Calculations on Ga3N2As [P3m1] (+1% biaxial strain in the (0001) plane) with MS2 yield an electronic density of states near the Fermi level (within about 0.2 eV) of 0.094 states/eV per atom. Calculations on trigonal Ta3B2Si [P-3m1] with DFT (LDA) yield an electronic density of states near the Fermi level (within about 0.2 eV) of 0.367 states/eV per atom. With DFT (r2SCAN), we obtain for tetragonal Mo-Nb-Ru compound MoNbRu2 [I4/mmm] (under +5.4% shear between [001] and [110]) an electronic density of states near the Fermi level (within about 0.2 eV) of 1.199 states/eV per atom, a mean magnitude of the group velocity on the Fermi surface of 4.312 10⁵ m/s, an energy difference ΔE with respect to the unstrained lattice of 13.89 meV/atom and a stress in shear of 5.291 GPa. With DFT-PBE, we obtain for SMoO6 [P4/mmm] (at 5 GPa) an electronic density of states near the Fermi level (within about 0.2 eV) of 0.413 states/eV per atom. With DFT (r2SCAN), we obtain for rhombohedral lithium molybdenum nitride LiMoN2 [R-3m] (lattice fixed to that of LiMoO2) an electronic density of states near the Fermi level (within about 0.2 eV) of 0.368 states/eV per atom and a mean magnitude of the group velocity on the Fermi surface of 4.475 10⁵ m/s. With DFT-PBEsol, we obtain for tetragonal ruthenium niobium nitride RuNbN2 [I41/amd] (lattice fixed to that of TiNbN2) an electronic density of states near the Fermi level (within about 0.2 eV) of 0.617 states/eV per atom. Calculations on tetragonal titanium vanadium oxide TiVO4 [I-4m2] with DFT (LDA) (remark: doubtful: the average over energy may be far from the value at the Fermi level itself, and can even change the other way) yield an electronic density of states near the Fermi level (within about 0.2 eV) of 0.538 states/eV per atom and a spin polarization P close to the Fermi level of 91.77 %. With r²SCAN+rVV10, we obtain for 1T-RhTe2 (+1.2% isotropic strain within the (0001) plane) an electronic density of states near the Fermi level (within about 0.2 eV) of 0.531 states/eV per atom, a mean magnitude of the group velocity on the Fermi surface of 6.333 10⁵ m/s, an energy difference ΔE with respect to the unstrained lattice of 2.856 meV/atom and a ⟨σ∥⟩ (tension positive) of 1.514 GPa. With rSCAN, we obtain for hexagonal zirconium molybdenum sulfide ZrMoS4 [P-6m2] (uniaxially strained by -1.6% along [0001]) (remark: doubtful) an electronic density of states near the Fermi level (within about 0.2 eV) of 0.144 states/eV per atom. Calculations on hexagonal Ni2Si with DFT (LDA) yield an electronic density of states near the Fermi level (within about 0.2 eV) of 0.548 states/eV per atom. With DFT (r2SCAN), we obtain for trigonal V4CN3 [P3m1] (at 4.5 GPa) an electronic density of states near the Fermi level (within about 0.2 eV) of 0.638 states/eV per atom. Calculations on orthorhombic Zr-Ag-In compound Zr3Ag3In2 [Pmm2] with DFT (LDA) yield an electronic density of states near the Fermi level (within about 0.2 eV) of 0.814 states/eV per atom.